| Crystal | Case | Theory | Remark | Upper limit of log10 k∞ (k∞ in s⁻¹) at 200 °C | Upper limit of log10 k∞ (k∞ in s⁻¹) at 300 °C | Upper limit of log10 k∞ (k∞ in s⁻¹) at 400 °C |
|---|---|---|---|---|---|---|
| gas-phase reaction Rh(acac)3 → Rh(acac)2 + acac | acac: acetylacetonato | a collision-limit estimate on r²SCAN-D4//PBE0-D3(BJ) | not checked against measurements | -11.9 | -5.9 | -1.7 |
| the gas-phase reaction Al(dmap)3 → Al(dmap)2 + dmap | dmap: 1-dimethylamino-2-propoxo | a collision-limit estimate on r²SCAN-D4//PBE0-D3(BJ) | not checked against measurements | -29.1 | -20.2 | -14.0 |
| gas-phase reaction Sn(SH)4 → Sn(SH)3 + SH | - | a collision-limit estimate on ωB97M(2)//PBE0-D3(BJ) | not checked against measurements | -13.8 | -8.3 | -4.4 |
| gas-phase reaction Fe(nacnac)3 → Fe(nacnac)2 + nacnac | nacnac: N,N'-dimethyl-2,4-pentanediiminato | a collision-limit estimate on ωB97M(2)//PBE0-D3(BJ) | not checked against measurements; the functionals disagree widely; far from the other functionals; a ground state's spin is unsure | -1.4 | 3.2 | 6.3 |
| gas-phase reaction Ru(PF3)5 → Ru(PF3)4 + PF3 | - | a collision-limit estimate on ωB97M(2)//PBE0-D3(BJ) | not checked against measurements | -1.2 | 2.5 | 5.1 |
| gas-phase reaction HfI → Hf + I | - | a collision-limit estimate on PBE0-D3(BJ) | not checked against measurements; spin-orbit coupling is treated only roughly | -19.3 | -13.4 | -9.3 |
| gas-phase reaction ZnMe(acac) → Zn(acac) + Me | acac: acetylacetonato | a collision-limit estimate on r²SCAN-D4//PBE0-D3(BJ) | not checked against measurements | -14.3 | -8.7 | -4.7 |
| gas-phase reaction BMe2(SH) → BMe2 + SH | - | a collision-limit estimate on CCSD(T)//PBE0-D3(BJ) | not checked against measurements | -31.7 | -23.0 | -16.8 |
| gas-phase reaction GaMe2Cl → GaMeCl + Me | - | a collision-limit estimate on ωB97M-V//PBE0-D3(BJ) | not checked against measurements | -16.3 | -10.2 | -6.0 |
| gas-phase reaction AsMe2(hmds) → AsMe2 + hmds | hmds: bis(trimethylsilyl)amido | a collision-limit estimate on PBE0-D3(BJ) | not checked against measurements | -10.2 | -4.8 | -1.0 |
| gas-phase reaction ZnMeCl → ZnCl + Me | - | a collision-limit estimate on CCSD(T)//PBE0-D3(BJ) | not checked against measurements | -18.2 | -11.9 | -7.5 |
| gas-phase reaction Mn(CF3)(CO)5 → Mn(CF3)(CO)4 + CO | - | a collision-limit estimate on ωB97M-V//PBE0-D3(BJ) | not checked against measurements | 2.3 | 4.9 | 6.8 |
| gas-phase reaction Ag(hfac)(thf) → Ag(hfac) + THF | hfac: hexafluoroacetylacetonato, thf: tetrahydrofuran | a collision-limit estimate on r²SCAN-D4//PBE0-D3(BJ) | not checked against measurements | 8.9 | 10.7 | 11.9 |
| gas-phase reaction InH2(OMe) → InH(OMe) + H | - | a collision-limit estimate on PBE0-D3(BJ) | not checked against measurements | -13.5 | -8.2 | -4.4 |
| gas-phase reaction PH2(iPr) → PH2 + iPr | - | a collision-limit estimate on ωB97M(2)//PBE0-D3(BJ) | not checked against measurements | -12.8 | -7.3 | -3.4 |
| the gas-phase reaction NbCl4(OSiMe3) → NbCl4 + OSiMe3 | - | a collision-limit estimate on r²SCAN-D4//PBE0-D3(BJ) | not checked against measurements | -23.6 | -16.1 | -10.8 |
| gas-phase reaction AgCl(vtms) → AgCl + SiMe3(vinyl) | vtms: vinyltrimethylsilane | a collision-limit estimate on ωB97M(2)//PBE0-D3(BJ) | not checked against measurements | 3.3 | 5.8 | 7.7 |
| the gas-phase reaction Mg(iPrCp)2 → Mg(iPrCp) + iPrCp | - | a collision-limit estimate on r²SCAN-D4//PBE0-D3(BJ) | not checked against measurements | -13.7 | -7.6 | -3.2 |
| gas-phase reaction HfMeCl3 → HfMeCl2 + Cl | - | a collision-limit estimate on CCSD(T)//PBE0-D3(BJ) | not checked against measurements | -39.8 | -29.8 | -22.8 |
| gas-phase reaction MoCl4(PMe3)2 → MoCl4(PMe3) + PMe3 | - | a collision-limit estimate on r²SCAN-D4//PBE0-D3(BJ) | not checked against measurements | 4.3 | 6.7 | 8.3 |
| gas-phase reaction AlMe2(OiPr) → AlMe(OiPr) + Me | - | a collision-limit estimate on CCSD(T)//PBE0-D3(BJ) | not checked against measurements | -20.0 | -13.3 | -8.7 |
| gas-phase reaction Al(SiH3)Cl2 → AlCl2 + SiH3 | - | a collision-limit estimate on PBE0-D3(BJ) | not checked against measurements | -13.1 | -7.6 | -3.8 |
| gas-phase reaction Ti(NH2)(OMe)3 → Ti(NH2)(OMe)2 + OMe | - | a collision-limit estimate on ωB97M-V//PBE0-D3(BJ) | not checked against measurements; unsure, as CCSD(T) disagrees | -22.4 | -15.2 | -10.1 |
| gas-phase reaction Pd(allyl)(hfac) → Pd(allyl) + hfac | hfac: hexafluoroacetylacetonato | a collision-limit estimate on ωB97M-V//PBE0-D3(BJ) | not checked against measurements; unsure, as CCSD(T) disagrees | -23.1 | -15.2 | -9.8 |
| gas-phase reaction Si(NMe2)3(dmp) → Si(NMe2)3 + dmp | dmp: 3-dimethylaminopropyl | a collision-limit estimate on ωB97M-V//PBE0-D3(BJ) | not checked against measurements | -20.6 | -13.1 | -7.9 |
| gas-phase reaction WCl5(SH) → WCl5 + SH | - | a collision-limit estimate on ωB97M-V//PBE0-D3(BJ) | not checked against measurements; spin-orbit coupling is treated only roughly | 5.4 | 7.5 | 9.0 |
| gas-phase reaction Ga(iBu)3 → Ga(iBu)2 + iBu | - | a collision-limit estimate on r²SCAN-D4//PBE0-D3(BJ) | not checked against measurements | -9.0 | -3.6 | 0.2 |
| gas-phase reaction Si(NHEt)(NMe2)3 → Si(NMe2)3 + NHEt | - | a collision-limit estimate on PBE0-D3(BJ) | not checked against measurements | -25.0 | -17.0 | -11.4 |
| gas-phase reaction BeMe2 → BeMe + Me | - | a collision-limit estimate on CCSD(T)//PBE0-D3(BJ) | not checked against measurements | -25.2 | -17.7 | -12.5 |
| gas-phase reaction InH2Et → InH2 + Et | - | a collision-limit estimate on ωB97M(2)//PBE0-D3(BJ) | not checked against measurements | -9.2 | -4.4 | -1.0 |
| gas-phase reaction TaO(OEt)3 → TaO(OEt)2 + OEt | - | a collision-limit estimate on ωB97M(2)//PBE0-D3(BJ) | not checked against measurements | -32.9 | -23.7 | -17.2 |
| gas-phase reaction GeCl3(acac) → GeCl2(acac) + Cl | acac: acetylacetonato | a collision-limit estimate on r²SCAN-D4//PBE0-D3(BJ) | not checked against measurements | -18.9 | -12.7 | -8.3 |